DFT results

rev-vdW-DF2 run on 3-atom tungsten nucleus on the clean monoclinic WO3(001) surface, most stable structure located, not reacted with the substrate (remark: the same calculation in r2SCAN+rVV10 missed its lab check; may include a change of the surface itself; an atom lies within the surface; includes the cost of raising sunken adatoms to the surface; rests on an intact structure that is metastable against reacting with the surface; a cluster reacted with the surface in this method; the flat form may be barely stable, or a saddle; the flat form isn't level) finished: binding energy per atom against isolated adatoms (positive if bound) = -0.35 eV, energy to detach one atom as an isolated adatom = -0.37 eV
RPBE run on Zn_4/θ-TaN(0001):NH (1 ML, on the next N sites), most stable structure located, not reacted with the substrate (remark: the same calculation in r2SCAN+rVV10 missed its lab check; a larger cell may hold a lower, longer shape; a cluster changed between flat and heaped in this method; an idealized termination) finished: binding energy per atom against isolated adatoms (positive if bound) = 0.11 eV, energy per atom relative to the bulk metal = 0.62 eV, binding energy per atom against free atoms (positive if bound) = 0.12 eV
r2SCAN+rVV10 run on a 3-atom Mn cluster on α-cristobalite SiO2(101) with 2.4 OSiMe3 and 2.4 OH per nm², lowest form found, unreacted with the surface (remark: this method missed its lab check; an atom lies within the surface; may include a change of the surface itself; includes the cost of raising sunken adatoms to the surface; rests on an intact structure that is metastable against reacting with the surface; its magnetic state differs between methods) finished: binding energy per atom against isolated adatoms (positive if bound) = 0.61 eV, energy to detach one atom as an isolated adatom = 1.20 eV
RPBE run on supported Sb_3 cluster on bare RuAl(110), most stable structure located, not reacted with the substrate (remark: the same calculation in r2SCAN+rVV10 missed its lab check) finished: binding energy per atom against isolated adatoms (positive if bound) = 0.00 eV, energy to detach one atom as an isolated adatom = -0.04 eV, binding energy per atom against free atoms (positive if bound) = 3.59 eV
GGA-PBEsol run on Sn_4 cluster supported on a WS2 monolayer, most stable structure located, not reacted with the substrate (remark: the same calculation in r2SCAN+rVV10 missed its lab check; the flat form isn't level) finished: binding energy per atom against isolated adatoms (positive if bound) = 1.60 eV, energy to detach one atom as an isolated adatom = 2.41 eV, energy to split into adsorbed clusters of 2 and 2 atoms = 2.53 eV
RPBE run on Mg_2 cluster on the bare WC(0001) surface with W as the outermost layer, most stable structure located, not reacted with the substrate (remark: the same calculation in r2SCAN+rVV10 missed its lab check) finished: binding energy per atom against isolated adatoms (positive if bound) = 0.15 eV, energy to detach one atom as an isolated adatom = 0.30 eV, energy per atom relative to the bulk metal = -0.10 eV, binding energy per atom against free atoms (positive if bound) = 1.43 eV
rev-vdW-DF2 run on 3-atom Bi cluster on the clean buckled-dimer Si(100)-p(2×2) surface, most stable structure located, not reacted with the substrate (remark: the same calculation in r2SCAN+rVV10 missed its lab check) finished: binding energy per atom against isolated adatoms (positive if bound) = 0.59 eV, energy to detach one atom as an isolated adatom = 0.20 eV, binding energy per atom against free atoms (positive if bound) = 3.34 eV
r2SCAN+rVV10 run on adsorbed Fe 4-mer on clean rutile-type TiO2(110), most stable structure located, not reacted with the substrate (remark: this method missed its lab check; depends on the slab's thickness) finished: binding energy per atom against isolated adatoms (positive if bound) = 0.49 eV, energy to detach one atom as an isolated adatom = 0.79 eV, energy per atom relative to the bulk metal = 1.57 eV, binding energy per atom against free atoms (positive if bound) = 3.32 eV, energy to split into adsorbed clusters of 2 and 2 atoms = 0.78 eV
RPBE run on a 6-atom Ti cluster on bare tetragonal W2N(001), of the β-Mo2N type, lowest form found, unreacted with the surface (remark: the same calculation in r2SCAN+rVV10 missed its lab check; the intact adatom is only metastable; a larger cell may hold a lower, longer shape; rests on an intact structure that is metastable against reacting with the surface; the surface is metastable, as it has a lower form) finished: binding energy per atom against isolated adatoms (positive if bound) = 0.48 eV, energy to detach one atom as an isolated adatom = 0.69 eV
rev-vdW-DF2 run on Fe_2 cluster supported on a MoSe2 monolayer, most stable structure located, not reacted with the substrate (remark: the same calculation in r2SCAN+rVV10 missed its lab check; rests on an intact structure that is metastable against reacting with the surface; the flat form isn't level) finished: binding energy per atom against isolated adatoms (positive if bound) = 0.25 eV, energy to detach one atom as an isolated adatom = 0.50 eV, energy per atom relative to the bulk metal = 2.93 eV, binding energy per atom against free atoms (positive if bound) = 2.10 eV
rev-vdW-DF2 run on Mn_3 cluster adsorbed on a freestanding MoS2 monolayer with a top-side S vacancy concentration of 1/16, most stable structure located, not reacted with the substrate (remark: the same calculation in r2SCAN+rVV10 missed its lab check; each separated part has a vacancy of its own; rests on an intact structure that is metastable against reacting with the surface; the flat form isn't level) finished: binding energy per atom against isolated adatoms (positive if bound) = -0.88 eV, energy to detach one atom as an isolated adatom = -0.88 eV
rev-vdW-DF2 run on supported Re_3 cluster on bare InP(110), lowest-energy configuration found, surface reaction allowed (remark: the same calculation in r2SCAN+rVV10 missed its lab check; may include a change of the surface itself; an atom lies within the surface; it reacts with the surface, and a lower structure may well be missing) finished: binding energy per atom against isolated adatoms (positive if bound) = 1.25 eV, energy per atom relative to the bulk metal = 1.76 eV, binding energy per atom against free atoms (positive if bound) = 6.32 eV
r2SCAN+rVV10 run on 5-atom Zn nanocluster on the hydroxylated α-Al2O3(0001) surface carrying 15.3 bridging OH per nm², most stable structure located, not reacted with the substrate (remark: this method missed its lab check) finished: binding energy per atom against isolated adatoms (positive if bound) = 0.33 eV, energy to detach one atom as an isolated adatom = 0.35 eV, energy per atom relative to the bulk metal = 1.09 eV, binding energy per atom against free atoms (positive if bound) = 0.60 eV, energy to split into adsorbed clusters of 3 and 2 atoms = 1.15 eV
RPBE run on supported Al_2 on the bare CoSi2(111) surface terminated by the Si-Co-Si trilayer, most stable structure located, not reacted with the substrate (remark: the same calculation in r2SCAN+rVV10 missed its lab check) finished: binding energy per atom against isolated adatoms (positive if bound) = -0.58 eV, energy to detach one atom as an isolated adatom = -1.16 eV, energy per atom relative to the bulk metal = -0.07 eV, binding energy per atom against free atoms (positive if bound) = 3.23 eV
GGA-PBEsol run on 4-atom antimony cluster on the (111) surface of aluminum, most stable structure located, not reacted with the substrate (remark: the same calculation in r2SCAN+rVV10 missed its lab check) finished: binding energy per atom against isolated adatoms (positive if bound) = -0.16 eV, energy to detach one atom as an isolated adatom = -0.29 eV, binding energy per atom against free atoms (positive if bound) = 3.40 eV, energy to split into adsorbed clusters of 2 and 2 atoms = -0.15 eV
HSE06+D3(BJ)//r2SCAN+rVV10 run on a 4-atom Co cluster on bare wurtzite ZnO(10-10), lowest form found, unreacted with the surface (remark: the same calculation in r2SCAN+rVV10 missed its lab check; rests on an intact structure that is metastable against reacting with the surface; the flat form isn't level) finished: binding energy per atom against isolated adatoms (positive if bound) = 0.41 eV, binding energy per atom against free atoms (positive if bound) = 2.43 eV, energy to split into adsorbed clusters of 2 and 2 atoms = 1.46 eV